| Crystal | Symmetry | System | Theory | Result |
|---|---|---|---|---|
| ZrO2: monoclinic ZrO2 with 1 N and 3 H added, and 2 O removed, in charge state +2, structure 83e433 | - | - | r2SCAN | energy from the start -0.65 eV |
| Re3As7 | Im-3m | compare: mixture | RPBE against the same mixture | energy in RPBE above the mixture of its competing phases 1 meV per atom |
| chalcopyrite CuInS2 | No. 122 | - | HSE06 | magnetic moment 0.00 μB/atom |
| sodium erbium chloride (Na3ErCl6) | No. 70 | - | r2SCAN+rVV10 | density 2.94 g/cm³; energy above competing phases 9 meV/atom |